Measurements on YF3 (Pnma) find a refractive index of 1.46 (at 2500 nm).
Task: estimate the HSE06, on the structure from r2SCAN, of the electrons alone, at long wavelengths result for orthorhombic yttrium fluoride in Pnma, #62.
Answer: HSE06-calculated refractive-index anisotropy Δn 0.036 and HSE06 refractive index 1.573

Q: What does HSE06, on the structure from r2SCAN, of the electrons alone, at long wavelengths give for Al<sub>2</sub>GeO<sub>4</sub> in Ama2, #40?
A: The HSE06-calculated refractive-index anisotropy Δn is 0.108 and the HSE06 refractive index is 1.742.

Task: estimate the HSE06, on the structure from r2SCAN+rVV10, of the electrons alone, at long wavelengths result for Ga2Se5 in I4/m.
Answer: HSE06-calculated refractive-index anisotropy Δn 0.607 and HSE06 refractive index 3.067

Task: estimate the HSE06, on the structure from r2SCAN, of the electrons alone, at long wavelengths result for tetragonal perovskite strontium hafnate.
Answer: HSE06-calculated refractive-index anisotropy Δn 0.025 and HSE06 refractive index 1.970